Calculated properties

| formula | case | functional | remark | result |
|---|---|---|---|---|
| clean TiN(100) | reaction Ru(tmm)(CO)3 → Ru(tmm)(CO)2* + CO* (Ru(tmm)(CO)3 = tricarbonyl(trimethylenemethane)ruthenium) at a full inhibitor layer of methanesulfonic acid (bound by MeSO3H → CH3SO3* + ½ H2; 5.6 per nm²), less one molecule per cell,, 1.78 nm² cell, gas at 10 Pa | transition-state theory on optB88-vdW//r²SCAN+rVV10 | not checked against measurements; its electronic state is in doubt; the product can fall back, so it assumes a further step that takes 1 s; with estimated vibrations | log10 of the net rate per site in s⁻¹, ignoring competing reactions (150 °C) -13.6; log10 of the net rate per site in s⁻¹, ignoring competing reactions (250 °C) -13.6; log10 of the net rate per site in s⁻¹, ignoring competing reactions (350 °C) -13.6 |
| amorphous HfO<sub>2</sub> film surface with an areal OH density of 6.7/nm² | reaction O-[C3H9Si]* + InMe3 → O-InMe2* + [C3H9Si]Me (InMe3 = trimethylindium) at a full inhibitor layer of (dimethylamino)trimethylsilane (bound by SiMe3(NMe2) + H* → SiC3H9* + C2H7N; 2.5 per nm²), less one molecule per cell,, 1.19 nm² cell, gas at 10 Pa | transition-state theory on r²SCAN+rVV10 | not checked against measurements; one patch of a glass that a learned potential made; with estimated vibrations | log10 of the net rate per site in s⁻¹, ignoring competing reactions (150 °C) -17.0; log10 of the net rate per site in s⁻¹, ignoring competing reactions (250 °C) -14.3; log10 of the net rate per site in s⁻¹, ignoring competing reactions (350 °C) -12.4 |
| amorphous SiO2 with 4.1 OH per nm² | reaction O-H* + Cu(dmap)2 → O-Cu(dmap)* + Hdmap (Cu(dmap)2 = bis(1-dimethylamino-2-propoxo)copper), 1.45 nm² cell, gas at 10 Pa | transition-state theory on HSE06-D3(BJ)//r²SCAN+rVV10 | r2SCAN+rVV10 missed its lab check on sticking probabilities; no saddle was found; one patch of a glass that a learned potential made; the slab has a lower form | log10 of the net rate per site in s⁻¹, ignoring competing reactions (150 °C) 4.1; log10 of the net rate per site in s⁻¹, ignoring competing reactions (250 °C) 4.1; log10 of the net rate per site in s⁻¹, ignoring competing reactions (350 °C) 4.1; log10 of the net rate per site in s⁻¹, ignoring competing reactions (450 °C) 4.1 |